First-principles data

A titanium substitutional on silicon in α-N$_4$Si$_3$ in P31c (Wyckoff 6c, x = 0.08, y = 0.51, z = 0) was studied in r2SCAN with HSE06 band edges, where its number of singly occupied orbitals in the 0 charge state equals 0.00, its number of singly occupied orbitals in the -1 charge state equals 1 and its number of singly occupied orbitals in the -2 charge state equals 2.

Within r2SCAN+rVV10, a random alloy of AlSb0.745P0.255 in F-43m is found to have a mean nearest-neighbor Al–Sb bond distance of 2.65 Å and a mean nearest-neighbor Al–P bond distance of 2.42 Å.

Within r2SCAN with HSE06 band edges, a boron antisite on the selenium site in chalcopyrite BCuSe$_2$ in I$\bar{4}$2d (remark: further charges may be stable) is found to have a ZPL (h⁺ capture at q = -2) of 1.68 eV, an E$_{rel}$ (h⁺ capture at q = -2) of 0.65 eV, a mean phonon energy ħω for hole capture at q = -2 of 15 meV, a HR factor S, lower limit (h⁺ capture, charge state -2) of 44.0, a classical barrier for nonradiative hole capture in charge state -2 of 0.41 eV and an emission peak energy for radiative hole capture in charge state -2 of 1.03 eV.

Within r²SCAN, a BaNb$_5$O$_8$(1 0 0) slab in P4/m (half a layer of Ba termination above O) is found to have a shift of the outer Ba atoms toward the vacuum, relative to the slab midplane of -0.34 Å.

Within HSE, a statistically disordered mixed crystal of Ti$_{0.75}$Zr$_{0.25}$O$_2$ in Pbca is found to have a calculated band gap of 4.13 eV.

Within r²SCAN, a neutral O vacancy in Ag3VO4 in C2/c (site 8f at 0.12 0.27 0.71, O-rich) is found to have a ΔE$_f$ of 2.84 eV.

a Cu$_4$S$_3$Sr(1 0 0) slab in Cmcm (Cu4S3Sr termination above Cu4S3Sr) was studied in r²SCAN, where its surface energy per unit area equals 0.63 J m⁻².

P on In's site in In2AsP in I-42d was studied in r2SCAN+rVV10 with HSE06 band edges, where its number of singly occupied orbitals in the +2 charge state equals 0.00, its number of singly occupied orbitals in the +1 charge state equals 1 and its number of singly occupied orbitals in the 0 charge state equals 0.00.